DFT results

ZrCl₄ adsorbed on hydroxylated monoclinic HfO₂(-111), with 2.3 terminal OH, 2.3 bridging OH and 2.3 H₂O per nm², molecularly adsorbed at 0.76 per nm² by HSE06-D3//r2SCAN+rVV10 (remark: not checked against measurements; a bond of the surface opens) => adsorption energy (negative if bound) -2.97 eV